{"formula": "gaseous P(SiH3)⁺", "case": "doublet, rearranged, cation of: (silyl)phosphorus", "xc": "ωB97X-D3(BJ)", "P-Si distance [Å]": 2.181}